Simulation summary

Ta3NbSe16I2 (F222) | GGA-PBE (remark: doubtful: it includes the strain energy of another functional's geometry) | energy of mixing from Ta2Se8I and Nb2Se8I in the I422 structure: -0.849 meV/atom